First-principles data

Crystal & System & Method & Remark & Result \\
\hline
O vacancy in the vicinity of the a-InGa3Zn2O8/a-HfO2 interface & 0.2 Å from interface 1 in a-HfO2, coordinated by 2 Hf and 1 In & HISS & one site in one model; one charge is only metastable; includes a wider rearrangement of the stack; a lower structure may be missing; the same calculation in HSE06 missed its lab check & E(+2/0) − E_V, with E_V of amorphous InGa3Zn2O8 4.52 eV \\
interstitial H near the interface of amorphous Al2O3 on amorphous InGa3Zn2O8 & 5.7 Å into the amorphous Al2O3 from interface 2, bonded to 1 O at charge +1, bonded to 2 Al at charge -1 & DFT (r2SCAN) & one site in one model; one charge is only metastable; its depth differs with its charge; the same calculation in HSE06 missed its lab check & E(+1/-1) − E_V, with E_V of amorphous InGa3Zn2O8 2.94 eV \\